First-principles data

HSE06@PBE gives Y₂Se₂HI [Pmm2, #25] (+3% (010) biaxial strain) a computed minimum direct band gap of 1.357 eV. HSE06 hybrid DFT predicts that InAlO₃ [P6₃/mmc, #194] has a computed minimum direct band gap of 4.375 eV. vdW-DF-cx+U gives smithsonite (ZnCO₃) [R3̄c, #167] a computed minimum direct band gap of 5.091 eV. r2SCAN meta-GGA predicts that LiLaTi2O6 [Pmm2] has a computed minimum direct band gap of 2.728 eV.